{"formula": "Na2CuBe3P3", "sg": "Cm, no. 8", "xc": "r2SCAN+rVV10", "bulk modulus [GPa]": 63}
{"formula": "Th2Se3S", "sg": "P21, no. 4", "xc": "r2SCAN+rVV10", "net moment [μB/atom]": 0.0}
{"formula": "ZrTe3", "sg": "P21/m, no. 11", "xc": "vdW-DF-cx", "energy of formation [eV/atom]": -0.7}
{"formula": "Na3TaTe4", "sg": "P-43m, no. 215", "xc": "r2SCAN meta-GGA", "energy of formation [eV/atom]": -0.8}